Q: What does DFT-HSE06 give for Ag2ZnSiTe4 [I-42m]?
A: The theoretical widest band gap in the vicinity of the Fermi level is 0.942 eV and the theoretical energy of the lowest unoccupied state relative to the highest occupied state is 0.942 eV.

Q: What does B3PW91 give for neutral V_Zn (6-fold site) in CdO₄SiZn [Cm] (28 atoms per supercell)?
A: The theoretical widest band gap in the vicinity of the Fermi level is 1.886 eV, the net spin magnetisation per cell is 2 μB and the largest single-site spin moment (m_max) is 0.487 μB.

Task: estimate the r2SCAN+D3(BJ) result for neutral V_In (site 1 of 4) in AlIn₄P₄Sb [Cm] (30 atoms per supercell) (remark: doubtful: the moment doesn't fit the electron count, so bands are partly filled on this k-mesh).
Answer: theoretical widest band gap in the vicinity of the Fermi level 0.273 eV and theoretical energy of the lowest unoccupied state relative to the highest occupied state 0.000 eV

Task: estimate the B1WC result for FrPo₂Y [P6₃/mmc].
Answer: theoretical widest band gap in the vicinity of the Fermi level 1.916 eV and theoretical energy of the lowest unoccupied state relative to the highest occupied state 1.916 eV